Simulation summary

When Sr2H4Se3S in Cm is calculated with PET-MAD-S 1.6+D3(BJ) (machine-learned potential), the compression modulus is 16 GPa. We ran DFT-r2SCAN on tetragonal CaYSe<sub>2</sub> in P4/mmm and found that its compression modulus is 68 GPa. When tetragonal YCuOSe in P4/nmm is calculated with DFT-PBEsol, the compression modulus is 93 GPa. When MgLu2Zn in Fm-3m is calculated with DFT-PBEsol, the compression modulus is 58 GPa. We ran DFT-PBEsol on orthorhombic Hf<sub>2</sub>Ti<sub>2</sub>CN<sub>3</sub> in Pmmm and found that its compression modulus is 281 GPa. When tetragonal BaAl<sub>2</sub>Te<sub>4</sub> in I422 is calculated with DFT-r2SCAN, the compression modulus is 24 GPa. When monoclinic BaMgSn<sub>2</sub>Te<sub>4</sub> in P2/m is calculated with DFT-PBEsol, the compression modulus is 41 GPa. We ran MACE-MPA-0 (machine-learned potential) on TiNiIn in P-62m and found that its compression modulus is 129 GPa. When rhombohedral Pb<sub>4</sub>SnSTe<sub>4</sub> in R3m is calculated with PET-OMAD-S (machine-learned potential), the compression modulus is 42 GPa. When tetragonal VPd<sub>2</sub>Cu in I4/mmm is calculated with DFT-PBEsol, the compression modulus is 196 GPa. When rhombohedral BaCaBiSbO<sub>6</sub> in R3 is calculated with MACE-MPA-0 (machine-learned potential), the compression modulus is 113 GPa. When HgTlAs3O6 in R3 is calculated with DFT-PBEsol, the compression modulus is 27 GPa.